Within DFT-PBE, Ta2AsP [Pc, monoclinic] is found to have an elastic Debye temperature of 399.9 K.

Within GFN1-xTB (tight binding), Si3Ge [P-4m2, tetragonal] is found to have an elastic Debye temperature of 451.8 K.

Within DFT (LDA), InScN2 [C2/m, monoclinic] is found to have an elastic Debye temperature of 621.3 K.

Within DFT-PBE, GaIn4Sb5 [Cm, monoclinic] (remark: doubtful) is found to have an elastic Debye temperature of 188.2 K.

Within MACE-MPA-0+D3(BJ) (machine-learned potential), In2LuGaO6 [R3, rhombohedral] is found to have an elastic Debye temperature of 435.2 K.

Within DFT-PBE, In3AlP2AsSb [Pmm2, orthorhombic] (remark: doubtful) is found to have an elastic Debye temperature of 268.1 K.

Ti2As2O [Cmcm, orthorhombic] was studied in MACE-MPA-0 (machine-learned potential), where its elastic Debye temperature equals 234.7 K.

LuThAl6 [P-6m2] was studied in DFT (r2SCAN), where its elastic Debye temperature equals 353.6 K.

Ga3ScO6 [R-3, rhombohedral] was studied in MACE-MPA-0+D3(BJ) (machine-learned potential), where its elastic Debye temperature equals 580.9 K.

VTaC2 [P4/mmm] was studied in DFT-PBE, where its elastic Debye temperature equals 693.7 K.

Within DFT-PBEsol, GaAl3N2P2 [Pm, monoclinic] (remark: doubtful) is found to have an elastic Debye temperature of 551.3 K.

ScNaSTe [R3m, rhombohedral] was studied in DFT-PBEsol, where its elastic Debye temperature equals 307.7 K.